r2SCAN run on regular Si-O bond near the interface of amorphous SiO2 on β-Ga2O3(-201), 1.7 Å into the amorphous SiO2 from interface 1, total charge 0, reaction: Si-O + HF → Si-F + H-O (remark: one path at one site in one model; the bonds that change differ from those named; an end point may not be fully relaxed; the top is that of the reactants' approach, before the bond breaks; not checked against measurements) finished: apparent reaction barrier measured from the isolated neutral site and gaseous HF = 0.72 eV
PBEsol on HSE06 geometries run on baddeleyite-type hafnium oxide, pair made of Y replacing Hf and C replacing O, charge 0, spin 1/2, on the O site with 3 Hf at a mean 2.08 Å, about C1 symmetry, nucleus: Y with 6 O at 2.16 to 2.35 Å and 1 C at 2.83 Å, part of the defect, 2.83 Å from the atom with the most spin (remark: the isotropic part lacks core polarization) finished: isotropic HFCC of ⁸⁹Y = 1.44 MHz, axial component b of the ⁸⁹Y hyperfine tensor (where A∥ = a + 2b) = -0.20 MHz
LAK on r2SCAN geometries run on 3C-SiC (F-43m) with Pb on 6.25% of the C sites (3.0×10²¹ cm⁻³), periodic array of neutral dopants, at the undoped r2SCAN lattice, no spin-orbit coupling (remark: not checked against measurements; the doped cell is a semimetal; the valence band edge is ill-defined) finished: calculated average energy of the lowest dopant band in the gap above the VB edge = 0.71 eV, calculated minimum energy of the lowest impurity band in the band gap, measured from the valence band maximum = 0.49 eV, calculated upper band edge of the lowest dopant band within the bandgap, referenced to the VBM = 1.21 eV, filling of the first impurity band in the gap = 100 %, Pb-projected weight of the lowest gap impurity band = 33 %, weight on atoms neighboring Pb of the lowest impurity band in the band gap = 24 %
r2SCAN+rVV10 run on hydroxylated α-cristobalite SiO2(101) (single silanols, 4.9 OH/nm²), reaction O-BH2* + H2O → O-BH(OH)* + H2 (co-reactant's ligand exchange; following O-H* + BH3 → O-BH2* + H2; the grafted B is bonded to one O of the surface), 1.63 nm² supercell finished: slab HOMO energy vs. vacuum before reaction = -7.74 eV, lowest unoccupied energy level of the starting slab with respect to vacuum = -1.61 eV, change in the slab's outward dipole per supercell on going from the initial surface to the saddle point = 0.25 e Å
rev-vdW-DF2//r2SCAN+rVV10 run on hydroxylated α-Al2O3 substrate, (0001) face, bridging OH site density 15.3 nm⁻², reaction O-H* + Co(iPr-amd)2 → O-Co(iPr-amd)* + HiPr-amd (first ligand exchange; iPr-amd = N,N'-diisopropylacetamidinato), 1.37 nm² surface cell (remark: not checked against measurements; a bond of the adsorbed molecule has already changed) finished: adsorption energy before reaction (negative if bound) = -0.94 eV
ωB97M(2) with measured sublimation enthalpies run on reaction Pt(acac)2(g) + 3/4 (CH3)3CNH2(g) → Pt(s) + 7/4 Hacac(g) + 3/4 CH3C(CH2)NH2(g) + 3/4 C2H4(g) + 1/2 CO(g), Hacac: acetylacetone (enol), acac: acetylacetonate (remark: the same calculation in ωB97M-V missed its lab check) finished: change in enthalpy on reaction, ΔH, at 298 K = 0.41 eV
PBEsol run on charge-compensated Al-doped tetragonal ZrO2 (P42/nmc) with Al on 12.5% of cation sites and vacancies on 3.12% of O sites, in-plane cell vectors of the polar phase's (001) plane scaled by -2% biaxial strain, own orientation of lowest energy, one special quasi-random Zr28Al4O62 cell (remark: not checked against measurements; the tetragonal cell is distorted, and is tetragonal only on average) finished: shortest pseudocubic lattice parameter = 4.919 Å, intermediate edge length of the pseudocubic cell = 5.120 Å, largest pseudocubic lattice parameter = 5.173 Å
r2SCAN with a full core hole run on amorphous In-Ga-O with In:Ga = 1:1, O atom (of those within 4 Å) whose 1s level changes most at an O vacancy (charge +2) (remark: such values missed their lab check; a learned potential made the glass; some sites aren't minima in HSE06; some sites include a lasting rearrangement of the glass) finished: centroid of the O K-edge X-ray absorption spectrum between 528 and 548 eV, broadened by 1 eV, aligned to the experimental peak of ZnO and averaged over the 3 sites where O is coordinated by 4 In = 538.22 eV, site-averaged O K-edge NEXAFS centroid for the 9 atoms with a first coordination shell of 1 In and 2 Ga (528–548 eV window, 1 eV broadening, calibrated to the experimental peak position of ZnO) = 538.80 eV, E_onset(defect) − E_onset(defect-free) for the O K edge of the same atom, averaged over 38 sites = -0.01 eV, shift in the O K-edge onset energy relative to the same atom in the defect-free structure, lowest value among 38 sites = -1.07 eV, change in onset energy of an atom's O K-edge absorption on introducing the defect, highest of 38 sites = 0.68 eV, SD (1σ) of the shift in O K-edge XANES onset energy over 38 sites = 0.45 eV
G0W0@ωB97X-D3(BJ)//ωB97X-D3(BJ) run on gaseous MoH4, name: molybdenum tetrahydride (remark: not checked against measurements) finished: E_B of occupied level 1 (numbered from the HOMO, degenerate levels grouped) = 9.5 eV, E_B of occupied level 2 (numbered from the HOMO, degenerate levels grouped) = 11.6 eV, E_B of occupied level 3 (numbered from the HOMO, degenerate levels grouped) = 11.9 eV, E_B of occupied level 4 (numbered from the HOMO, degenerate levels grouped) = 12.2 eV
PBEsol on HSE06 geometries run on 4H-silicon carbide, pair made of Mg replacing Si and Be replacing Si, 4H polytype, charge 0, spin 1, on the hexagonal site of Si and the hexagonal site of Si, about C1 symmetry, nucleus: C with 1 Be at 1.79 Å, 2 Si at 1.85 to 1.86 Å and 1 Mg at 2.14 Å, 3.58 Å from the atom with the most spin (remark: may be spin-contaminated) finished: isotropic ¹³C hyperfine coupling constant = -0.73 MHz, b(¹³C) (where A∥ = a + 2b) = 0.85 MHz, local spin population from Voronoi analysis = 0.046 electrons
r2SCAN+rVV10//rev-vdW-DF2 run on RuOF4 adsorbed on CO-precovered Ru(0001) with 7.9 CO per nm², surface cell area 1.02 nm² (remark: the same calculation in rev-vdW-DF2 missed its lab check on clean surfaces) finished: adsorption energy E_ads (negative = bound) = -4.68 eV, shift in adsorption energy vs. the clean surface (positive if weaker) = 0.73 eV
B3LYP-D4/C-PCM run on the second transition state in the aqueous cleavage of the Si-O bond of Si(GeH3)3-OH (a cluster model of SiGe) by HF2⁻, 3 further explicit waters, etchant at 1 mol/L, associative path; at this point: Si-O breaks and H transfer finished: Si(central)–O(leaving) bond length = 2.001 Å, imaginary frequency magnitude = 123 cm^-1
HSE06 run on Zn2SnO4 (zinc orthostannate) (P4122), Mo replacing Zn, Wyckoff 4a site, 6-fold coordinated by O, mean neighbour distance 2.13 Å finished: distance between Mo and its nearest neighbor O in the +4 charge state = 1.78 Å, Δr(Mo) from the lattice site, q = +4 = 0.16 Å, distance between Mo and its nearest neighbor O in the +3 charge state = 1.91 Å, Δr(Mo) from the lattice site, q = +3 = 0.04 Å, distance between Mo and its nearest neighbor O in the +2 charge state = 1.98 Å, Δr(Mo) from the lattice site, q = +2 = 0.03 Å
RPBE on rescaled r2SCAN geometries run on AuAl2 (Fm-3m), free-standing 0.85 nm thick (110) film, 4 atomic layers (remark: this method missed its lab check on elements' work functions) finished: workfunction ϕ = 4.45 eV
ωB97M-V/SMD//B3LYP-D4 run on reaction HOCl + SiH(GeH3)3 → HCl + SiH(GeH3)2(OGeH3) in aqueous solution, purely implicit solvation in pure water, undissociated molecules at 1 M (remark: checked against only a few measurements) finished: Gibbs free energy of reaction at 25 °C = -323.3 kJ/mol, electronic energy difference ΔE_el (products minus reactants) = -326.7 kJ/mol
r2SCAN+rVV10//rev-vdW-DF2 run on Mo(C6H6)2 adspecies on the Si termination of Mo5Si3(110) (remark: the same calculation in rev-vdW-DF2 missed its lab check) finished: adsorption energy E_ads (negative = bound) = -1.21 eV, formation energy with Mo(s), CH4(g) and H2(g) as reference states = 14.78 eV
HSE06 on r2SCAN geometries run on amorphous In-Ga-Zn oxide (In:Ga:Zn = 1:4:1), Ga atom (bonded to 5 O; 3.80 Å from the defect) at an O vacancy (charge 0; the missing O was bonded to 1 In and 3 Ga; nearest metals Ga at 1.5 Å, Ga at 2.0 Å, Ga at 2.4 Å, In at 2.5 Å and Ga at 3.2 Å) (remark: such values missed their lab check; a learned potential made the glass) finished: gallium-71 quadrupolar coupling C_Q = 29.1 MHz
HISS run on O dangling bond (backed by one Al and one H) with F in place of the O near the interface of amorphous Al2O3 on monolayer WSe2, 1.9 Å into the a-Al2O3 from interface 2 (remark: one site in one model; includes a wider rearrangement of the stack; not checked against measurements) finished: passivation reaction energy (negative if exothermic) exchanging atoms with F2 molecules and O2 molecules (Fermi level at mid-gap of monolayer WSe2) = -1.80 eV
HSE06 on r2SCAN+rVV10 geometries run on AbC–BccB-stacked parallel van der Waals heterobilayer of GaSe-type InS on SnSe2, stacking written from the bottom layer up, anion sites capitalized, lattice mismatch fully accommodated by strain (remark: not checked against measurements) finished: calculated energy gap = 1.48 eV
PBE0-D3(BJ)/SMD//B3LYP-D4 with no outer waters run on the aqueous half-reaction [TiF(OH)(H2O)4]²⁺ + H⁺ + e⁻ ⇌ [TiF(H2O)5]²⁺ (remark: the same calculation in ωB97M-V/SMD missed its lab check; the method's mean absolute error on like measurements is 0.38 V) finished: E° vs SHE = 0.57 V
r2SCAN+rVV10 run on a-InGaZnO4 surface at a coverage of 6.9 OH/nm², band of the bend of OH bonded to Ga (mixed with the bend of OH bonded to two Zn; one mode per cell) at the reacting site after the step O-H* + O-ZnEt* → (O)2Zn* + C2H6 (earlier: ZnEt2 binds at O-H and loses Et as C2H6), cell area 1.2 nm² (remark: such values missed their lab check in r2SCAN+rVV10; one small patch, and a learned potential made the glass; the product may have lower forms) finished: harmonic frequency = 825 cm^-1
HISS run on N on O's site near the interface of amorphous Al2O3 on amorphous InGaZnO4, 0.4 Å into the amorphous Al2O3 from interface 2, at a site bonded to 2 Al + 2 In (remark: one site in one model; a metastable level in HSE06; includes a wider rearrangement of the stack; not converged with the cell's size; the same calculation in HSE06 missed its lab check) finished: E_t − E_v (+3/+2), a-InGaZnO4 = 1.94 eV
rev-vdW-DF2 run on CH3CHO* → CH3CO* + H* on Al/Cu-terminated η2-CuAl(001) (axes b < c < a) finished: C-H separation at the saddle point for the dissociating bond = 1.83 Å, imaginary frequency of the transition state (magnitude, rigid slab) = 521 cm^-1, net Bader charge of the adsorbate at the transition state = -1.61 e, ZPE(TS) − ZPE(reactant state) = -0.16 eV
r2SCAN+rVV10 on rev-vdW-DF2 geometries run on unfunctionalized AlN(10-10), ordered monolayer of the phosphonic acid C6H2F5O3P (R-PO(OH)2 → RPO3H* + H*, R = pentafluorophenyl, H* on a surface anion), coverage 3.24 molecules nm⁻², 2 per surface cell (remark: not checked against measurements; protons moved, so the layer isn't quite the equation's product) finished: reaction energy per molecule relative to the uncoated surface and gas-phase molecules (negative = favorable) = -7.44 eV